lone Zn ad-atom on Mo(100) / DFT-PBEsol (remark: probably depends on the cell's size) / energy change when the adatom swaps with a surface atom: 0.176 eV
hydroxylated (0001) slab of hexagonal La2O3 (OH coverage: 10.0 nm⁻²), C atom (bonded to 3 H and C; one of 2 alike) of intact adsorbed acetylacetone (enol), coverage 0.83 × 10¹⁴ cm⁻² / r2SCAN on r2SCAN+rVV10 geometries (remark: one of several forms of this termination; the surface is metastable, as it has a lower form; at best metastable, as a reacted form is lower; a bond of the surface opens) / Bader atomic charge q(C) in the electronic ground state: 0.03 e / full span of initial-state C 1s XPS shifts within the set of like atoms (highest − lowest): 0.34 eV
silver (111) surface, bare before adsorption, with 1.2 × 10¹⁴ N atoms/cm² adsorbed, removal of one surface atom as Ag(g), surface area of 0.86 nm² per cell / RPBE//r2SCAN+rVV10 (remark: not checked against measurements; an upper bound) / lowest-energy removal cost among the sites examined, any ligands taken off the surface: 2.43 eV
4H-SiC [P63mc], O_{i}-C_{i} associate, 4H polytype, charge -1, Cs symmetry, atom: the defect's C, with 1 C, 1 O and 2 Si as neighbours / DFT-r2SCAN / highest local vibrational mode (LVM) frequency with only this atom allowed to move: 1003 cm-1 / Einstein wavenumber along the intermediate principal axis (all other atoms fixed): 859 cm-1 / Einstein wavenumber along the softest principal axis (all other atoms fixed): 817 cm-1
RuAl [Pm-3m], Ga randomly substituted for Al, 25.0 defects per 100 lattice sites, i.e. 50% of the Al sublattice / r2SCAN on PBEsol geometries / g(EF), electronic density of states per atom at the Fermi level: 0.77 states/(eV atom)
OH-terminated m-HfO2(-111) (terminal OH: 2.3 nm⁻², bridging OH: 2.3 nm⁻²), N atom (in C6H17HfN3; bonded to 2 C and Hf, and to Hf of the surface; N-C 1.48 Å, N-Hf 2.18 Å, N-surface Hf 2.39 Å) of the adsorbed product of the step O-Hf(NMe2)3* + O → O-Hf(NMe2)2(NMeCH2)* + OH (earlier: Hf(NMe2)4 binds at O-H and loses NMe2 as HNMe2), coverage 0.76 × 10¹⁴ cm⁻² / HSE06 ΔSCF on r2SCAN+rVV10 geometries (remark: not checked against measurements; the product may have lower forms) / core-level shift (CLS) of N 1s referenced to the N atom with 2 C and one Hf as nearest neighbors in an isolated Hf(NMe2)4 molecule: 0.32 eV
bare Cu(110), ordered monolayer of the carboxylic acid C19H38O2 (R-COOH → RCOO* + ½ H2, R = octadecyl), 3.72 molecules per nm², 1 per cell / optB88-vdW on rev-vdW-DF2 geometries (remark: not checked against measurements; noisy by about 0.05 eV) / substrate workfunction (WF) before SAM deposition: 4.76 eV
glassy Ga2O3, O atom (bonded to 3 Ga at 1.84 to 2.13 Å), melt-quench model no. 5, without defects / HSE06 on r2SCAN geometries (remark: such values missed their lab check; a learned potential made the glass) / ¹⁷O C_Q: 6.66 MHz
unpassivated W(110) surface, reaction TiCl3* → TiCl2* + Cl* (further dissociation; following TiCl4 → TiCl3* + Cl*; the grafted Ti is bonded to four W of the surface), A = 1.13 nm² per surface cell / rev-vdW-DF2//r2SCAN+rVV10 (remark: not checked against measurements; the starting surface has a lower form) / energy change of the reaction: -0.06 eV / reaction energy for forming the product at the most favorable site found: -0.52 eV
bare Co(0001), surface Co atom (bonded to 9 Co, and to 3 C of the adsorbate; level with the adsorbate-free surface's top heavy atom) beside intact adsorbed Mo(C6H6)2, coverage 1.19 per nm² / RPBE ΔSCF on r2SCAN+rVV10 geometries (remark: its lab check passed, but had no case like this; partly dissociated, with a bond stretched by over 18%; its calibration, in a metal, may not carry over; about the mean of a spin-split line) / binding energy of the Co 2p3/2 photoemission line (zero at the Fermi level, calibrated using one measured line): 778.29 eV
polar orthorhombic (Pca21) HfO2 with Sc on 3.12% of the cation sites and V on 3.12% of the cation sites, stress-free, one quasi-random Hf30ScVO64 cell, uniform polarization reversal through the tetragonal structure / r2SCAN+rVV10 / anion switching displacement relative to the cations (mean): 0.538 Å / anion effective charge Z_eff averaged over its displacement: -1.93 e
monoclinic ZrO2 [P21/c], O_{i}-Si_{Zr} associate, charge -1, spin 1/2, about C1 symmetry, nucleus: Zr with 8 O at 2.07 to 2.40 Å, 2.26 Å from the atom with the most spin / PBEsol on HSE06 geometries (remark: this charge is never the stable one; the isotropic part is numerically unsure by about 3 MHz; the isotropic part lacks core polarization) / ⁹¹Zr Fermi contact term A_iso: 9.48 MHz
H-covered InN(0001) surface, reaction NH2(g) + H* → NH3(g) (abstraction by a radical) at a surface In atom, H coverage of 3/4 monolayer, surface supercell of 1.30 nm² / r2SCAN+rVV10 (remark: its electronic state is in doubt) / ZPE correction to the reaction energy, separated reactants → separated products: 0.25 eV
amorphous In-Ga-Zn oxide (In:Ga:Zn = 2:3:1), Ga atom (with a share of the trapped electrons; neighbours O at 1.86, 1.88 and 1.89 Å; nearest metal Zn at 2.45 Å; 1.65 Å from the defect) at an O vacancy (charge 0; the missing O was bonded to 2 In, 1 Ga and 1 Zn; nearest metals Zn at 1.6 Å, Ga at 1.7 Å, In at 2.4 Å, In at 2.6 Å and In at 3.5 Å) / r2SCAN ΔSCF (remark: not checked against measurements; a learned potential made the glass) / Ga 2p binding energy relative to the average for gallium in the defect-free film: -0.63 eV
gaseous Cu(O2CH)2, name: bis(formato)copper / binary-encounter-Bethe (BEB) theory on G0W0 levels//ωB97X-D3(BJ) (remark: not checked against measurements) / electron-impact total ionization cross section (TICS) at 12 eV: 0.0539 Å² / electron-impact total ionization cross section (TICS) at 15 eV: 0.911 Å² / electron-impact total ionization cross section (TICS) at 20 eV: 3.02 Å² / electron-impact total ionization cross section (TICS) at 30 eV: 6.79 Å² / electron-impact total ionization cross section (TICS) at 50 eV: 10.8 Å² / electron-impact total ionization cross section (TICS) at 70 eV: 12.3 Å²
amorphous indium gallium oxide with an atomic In:Ga ratio of 1:1, O atom (neighbours Ga at 1.85 Å (which has 5 O), Ga at 1.90 Å (6 O), Ga at 1.95 Å (5 O); 3.39 Å from the defect) at an O vacancy holding one H (charge +1; as H on metal; the missing O was bonded to 1 In and 2 Ga; nearest metals Ga at 1.9 Å, In at 2.3 Å, Ga at 2.8 Å, In at 3.5 Å and In at 3.6 Å) / LAK on r2SCAN geometries (remark: such values missed their lab check; a learned potential made the glass) / ¹⁷O C_Q: 4.30 MHz / electric-field-gradient (EFG) asymmetry η: 0.51